Simulation summary

Q: What does r²SCAN give for UCu<sub>2</sub>As<sub>2</sub> [P-3m1, trigonal]?
A: The D(E<sub>F</sub>) with spin-orbit interaction is 0.36 per eV per atom.

Q: What does r²SCAN give for Pt<sub>3</sub>AgB [Imm2, orthorhombic]?
A: The D(E<sub>F</sub>) with spin-orbit interaction is 0.33 per eV per atom.

Q: What does r²SCAN give for Ni2PtAl [P4/mmm]?
A: The D(E<sub>F</sub>) with spin-orbit interaction is 0.47 per eV per atom and the cohesive energy with SOC is 5.05 eV per atom.

Task: estimate the r²SCAN result for HfFeAs [Pnma, orthorhombic].
Answer: D(E<sub>F</sub>) with spin-orbit interaction 0.40 per eV per atom